Computed values

Formula	Space group	System	Theory	Remark	E_surf [J/m²]
Be2CoNi	#26	(120) facet	DFT (r2SCAN)	-	2.46
GaIn15N16O4Zn4	#1	(010) facet	r2SCAN+rVV10	-	1.50
half-Heusler TiNiPb	F-43m	(331) surface, no spin	DFT (r2SCAN)	may be polar	1.80
Cs2Ge2Te5	#198	(111) facet	r2SCAN+rVV10	-	0.18
NiP	Pbca	(111) surface, no spin	DFT (r2SCAN)	-	1.29
CuAlSi2As4	Pc	(001) surface	DFT (r2SCAN)	may be polar	0.76
Mg6O3Sn	#164	(01-14) facet	DFT (r2SCAN)	-	0.54
BiCFO3	#38	(120) facet	r2SCAN+rVV10	-	0.67
GaO6Sc3	#148	(0001) facet	DFT (r2SCAN)	-	1.58
As4Ga2SiZn	#121	(102) facet	DFT (r2SCAN)	-	0.76
ordered Hf0.5Zr0.5Ga3	#107	(112) facet	DFT (PBEsol)	-	1.40
ThMg2Bi2	P-3m1	(0001) surface	DFT (r2SCAN)	-	0.39
NiNb2O6	P42/mnm	(111) surface	r2SCAN+U	-	1.17
Ca3O8Sc4	#166	(0001) facet	DFT (r2SCAN)	-	0.79
C7Mo4Ti3	#166	(10-14) facet	DFT (r2SCAN)	-	3.07
Al2LiPS2	#119	(001) facet	DFT (r2SCAN)	may be polar	1.39
Ga8Ge2O15	#12	(10-1) facet	DFT (r2SCAN)	-	0.50
CsF9NaO2Y3	#187	(0001) facet	r2SCAN+rVV10	-	0.66
BiSe2Sn	#166	(10-17) facet	r2SCAN+rVV10	perhaps lowered by a distortion	0.17
La6O12Rh	#148	(10-10) facet	DFT (r2SCAN)	-	0.89
Ba3P	#12	(021) facet	DFT-LDA	-	0.39
Al3CoO24W4Y4	#1	(100) facet, non-spin-polarized	r2SCAN+rVV10	may be polar	2.10
As2CuLa3Te2	#43	(100) facet	DFT (r2SCAN)	-	0.75
Li3PS4	Pna21	(210) surface	DFT (r2SCAN)	perhaps lowered by a distortion	0.27